Task: estimate the SevenNet-l3i5+D3(BJ) (machine-learned potential) result for the (110) surface of ceria (CeO2) (Fm-3m) (9.5 Å film).
Answer: surface energy 1.4 J/m²
In experiments on CeO2 (Fm-3m), the mean surface energy is 1.16 J/m² (surface enthalpy, anhydrous surface, averaged over facets, calorimetry on nanoparticles).

Q: What does MS1 give for Cu4CoSnSiS7 (P1) (remark: not the ground state)?
A: The largest spin moment on one atom is 2.360 μB.

Q: What does r2SCAN+rVV10 give for a neutral tin-on-selenium antisite defect (site 2 of 3) in SnHf₃Se₈ (P2/m) (pure-element reservoirs, 24-atom supercell) (remark: doubtful: it includes the strain energy of another functional's geometry)?
A: The formation energy is 2.0 eV.

Q: What does mBEEF give for a neutral sulfur-on-mercury antisite defect in HgCd₂S₃ (P6₃mc) (supercell of 36 atoms)?
A: The computed widest gap near the Fermi level is 0.953 eV and the computed gap between filled and empty levels is 0.953 eV.

Q: What does r²SCAN give for a Ti₆GeSi₂(101̄0) slab (P6̄2m) (d_slab = 17.8 Å)?
A: The mean distance to the nearest neighbour is 2.584 Å, the distance between the film's outermost nuclei is 16.32 Å and the shortest distance between two atoms is 2.512 Å.

Task: estimate the r²SCAN result for a MnAgSe₂(101̄0) slab (P3̄m1) (d_slab = 9.8 Å).
Answer: net magnetic moment 1.0 μB per atom

Task: estimate the r²SCAN result for a neutral titanium-on-silicon antisite defect (site 8 of 8) in NiTi₅Zr₂Si₈ (Pm) (supercell of 32 atoms).
Answer: mean outward shift of the defect site's first shell of neighbours 0.055 Å and largest shift of a host atom 0.179 Å

Task: estimate the PBEsol result for a Ta₃O₇F(010) slab (Cmmm) (d_slab = 10.7 Å).
Answer: ionization potential 5.6 eV

Task: estimate the v2-sregTM result for an AlGa₂Ca₄(101̄1) slab (R3̄m) (d_slab = 13.1 Å).
Answer: density of states within about 0.2 eV of the Fermi level 0.922 states/eV per atom

Task: estimate the r2SCAN+SOC result for a neutral rhodium vacancy in AlRh₂Ti (I4/mmm) (pure-element reservoirs, 32-atom supercell) (remark: doubtful: it includes the strain energy of another functional's geometry).
Answer: formation energy 2.5 eV

Task: estimate the HSE06 result for rhenium replacing gallium in delafossite GaCuO₂ (R3̄m) (14.3% Re-doped).
Answer: computed gap between filled and empty levels 0.603 eV and largest spin moment on one atom 1.815 μB

Task: estimate the MACE-MPA-0 (machine-learned potential) result for a neutral barium vacancy (site 2 of 2) in ordered BaSe₁.₅S₀.₅ (P1) (pure-element reservoirs, 36-atom supercell).
Answer: formation energy 5.4 eV

Task: estimate the LDA result for a Ga₄BP₄Sb(112̄0) slab (R3m) (d_slab = 5.7 Å).
Answer: density of states within about 0.2 eV of the Fermi level 0.131 states/eV per atom

Q: What does optPBE-vdW give for a neutral mercury vacancy (site 3 of 3) in Zn₅Hg₃S₇Se (P3m1) (supercell of 48 atoms) (remark: doubtful: the moment doesn't fit the electron count, so bands are partly filled on this k-mesh)?
A: The net spin moment of the cell is 0.568 μB and the largest spin moment on one atom is 0.071 μB.

Q: What does PBEsol give for a neutral carbon-on-sulfur antisite defect (next to 6 Ti) in Ti₃ZrC₂S₂ (P3m1) (supercell of 32 atoms)?
A: The density of states within about 0.4 eV of the Fermi level is 0.303 states/eV per atom.

Task: estimate the HSE06 result for SrSnS2 (Pmn21).
Answer: computed smallest direct gap 0.948 eV